First-principles data

PBEsol gives In substituting for Si (site 1 of 2) in 4H-SiC (space group P63mc) (under +1% of biaxial strain in the (0001) plane, 1 in 16) a substitution energy E$_{sub}$ of 4.1 eV.